DFT results

amorphous Ta2O5 with 4.7 OH per nm², reaction C6H6N* + H2 → aniline + H* at a full inhibitor layer of aniline (bound by aniline + OH* → C6H6N* + H2O; 3.9 per nm²), 1.27 nm² cell by ωB97M-V//r2SCAN+rVV10 (remark: r2SCAN+rVV10 missed its lab check on layers' densities and losses; one patch of a glass that a learned potential made; the slab has a lower form) -> activation barrier from the adsorbed state 1.55 eV, transition-state energy relative to the separated reactants 1.42 eV, ΔE, separated reactants → adsorbed products 0.77 eV, energy of the separated products relative to the separated reactants 1.70 eV, desorption energy of the gaseous by-product 0.93 eV
H-covered Si0.5Ge0.5(001)-2×1, strained to the lattice of Si (−2.0%), reaction H* + H* → H2(g) (recombinative desorption) at neighbouring atoms of two dimers in one row (Si-H and Ge-H), 2.36 nm² cell by HSE06-D3(BJ)//r2SCAN+rVV10 (remark: r2SCAN+rVV10 missed its lab check on barriers; one random arrangement of the alloy) -> activation energy barrier (Ea) 2.01 eV, reverse reaction barrier relative to the adsorbed product state 0.00 eV, Ea,overall incl. desorption (largest energy increase from any state to a later one) 2.11 eV
amorphous Si3N4 with 4.3 NH2 and 4.3 NH per nm², carrying the product of Ru(chd)(CO)3 → Ru(chd)(CO)2* + CO, reaction Ru(chd)(CO)2* + H2 → Ru(chd)(CO)2(H2) (which leaves the surface), 1.16 nm² cell by ωB97M-V//r2SCAN+rVV10 (remark: not checked against measurements; its edge-sharing tetrahedra may be unusually reactive; one patch of a glass that a learned potential made; the slab has a lower form) -> activation barrier from the adsorbed state 0.86 eV, transition-state energy relative to the separated reactants 0.62 eV, ΔE, separated reactants → adsorbed products -0.01 eV, energy of the separated products relative to the separated reactants 0.72 eV, desorption energy of the gaseous by-product 0.72 eV
Si(111) with a full layer of H, one on each top Si atom, etch step (*Si)SiHF2 + HF(g) + H2O(g) → *SiH + H2O(g) + SiHF3(g) (HF breaking the last Si-Si back bond, with H2O as the proton's relay), 1.15 nm² cell by RPBE//r2SCAN+rVV10 (remark: r2SCAN+rVV10 missed its lab check on barriers) -> activation energy from the adsorbed state 1.22 eV, transition-state energy relative to the separated reactants 0.98 eV, activation energy of the reverse reaction, measured from the adsorbed products 2.28 eV